First-principles data

Crystal; Symmetry; Functional; mh* along the heaviest direction [m_e]; Energy separation to the next band at the valence band maximum [eV]; Minimum energy separation to the next conduction band for states near the CBM [eV]; Closest approach in energy of the top valence band to the next lower band around the VBM [eV]; Energy of the lowest opposite-spin conduction state above the conduction band minimum [eV]; Energy separation between the VBM and the opposite-spin valence band edge [eV]
Tl2Si4O9; P63/m; r2SCAN meta-GGA; 2.01; 0.14; 0.81; 0.06; 0.00; 0.00